Calculated properties

formula & symmetry & theory & calculated least direct gap [eV] & calculated band gap with spin-orbit coupling [eV] \\
\hline
cesium titanium oxide Cs2Ti6O13 & C2/m & DFT-HSE06 & 4.39 & 4.15 \\